{"compound": "rutile cell of 8 TiO₂ formula units with 2 Ti replaced with Al and 1 O atom removed", "system": "lowest-energy config. found, (110) film strained to match IrO₂, s.g. Cm", "method": "LDA", "remark": "not checked against measurements", "strain energy relative to the stress-free cell [meV per formula unit]": 131.4, "mean in-plane stress (positive if tensile) [GPa]": 9.9, "strain imposed on the film's plane through the basal lattice constant (positive if tensile) [%]": -1.42, "strain imposed on the film's plane through lattice constant c (positive if tensile) [%]": 7.26}
{"compound": "perovskite modification of BaTiO₃", "system": "(001) layer biaxially strained by -2%, P4mm space group", "method": "PBEsol", "remark": "not checked against measurements", "strain energy relative to the stress-free cell [meV per formula unit]": 21.7, "mean in-plane stress (positive if tensile) [GPa]": -3.5}
{"compound": "perovskite modification of LaScO₃", "system": "(001) layer biaxially strained by -3%, P21/m space group", "method": "PBEsol", "remark": "not checked against measurements", "strain energy relative to the stress-free cell [meV per formula unit]": 110.1, "mean in-plane stress (positive if tensile) [GPa]": -9.4}
{"compound": "perovskite KTaO3", "system": "(001) film at +2% biaxial strain, space group Amm2", "method": "LDA", "remark": "not checked against measurements", "strain energy relative to the stress-free cell [meV per formula unit]": 67.1, "mean in-plane stress (positive if tensile) [GPa]": 7.2}
{"compound": "Si-doped rutile TiO₂ (1 Si replacing Ti in 8 formula units)", "system": "(110) layer biaxially strained by 0%, C2/m space group", "method": "LDA", "remark": "not checked against measurements; for one orientation of the dopants", "strain energy relative to the stress-free cell [meV per formula unit]": 0.0, "mean in-plane stress (positive if tensile) [GPa]": 0.0}
{"compound": "rutile cell of 8 TiO₂ formula units with 1 Ti replaced with Mg and 1 O atom removed", "system": "(110) film strained to lattice-match MoO₂, minimum-energy configuration among those sampled, P1 space group", "method": "PBEsol", "remark": "not checked against measurements; for one orientation of the dopants", "strain energy relative to the stress-free cell [meV per formula unit]": 181.0, "mean in-plane stress (positive if tensile) [GPa]": -6.3, "strain imposed on the film's plane through the basal lattice constant (positive if tensile) [%]": 5.12, "strain imposed on the film's plane through lattice constant c (positive if tensile) [%]": -6.73}
{"compound": "perovskite modification of SrTiO₃", "system": "+3% biaxially strained (111) film, Cc structure", "method": "LDA", "remark": "not checked against measurements", "strain energy relative to the stress-free cell [meV per formula unit]": 106.4, "mean in-plane stress (positive if tensile) [GPa]": 9.5}
{"compound": "rutile TiO2 with 1 Al for Ti and 1 interstitial H in 8 formula units", "system": "lowest arrangement found, (101) film clamped to the lattice of SnO2, space group P1", "method": "PBEsol", "remark": "not checked against measurements; for one orientation of the dopants", "strain energy relative to the stress-free cell [meV per formula unit]": 116.9, "mean in-plane stress (positive if tensile) [GPa]": 9.8, "strain imposed on the film's plane through the basal lattice constant (positive if tensile) [%]": 3.97, "strain imposed on the film's plane through lattice constant c (positive if tensile) [%]": 9.43}